DFT results

According to PBEsol+DMFT, ScMnFeB2 (I-4m2) has a largest lasting magnetic moment of any d shell in the paramagnetic regime of 1.170 Bohr magnetons and a largest instantaneous d-shell magnetic moment of 2.215 Bohr magnetons.
According to PBEsol+DMFT, GdCr₂Si₂ (I4/mmm) has a largest lasting magnetic moment of any d shell in the paramagnetic regime of 1.058 Bohr magnetons, a largest instantaneous d-shell magnetic moment of 2.250 Bohr magnetons and an effective mass enhancement of 2.094.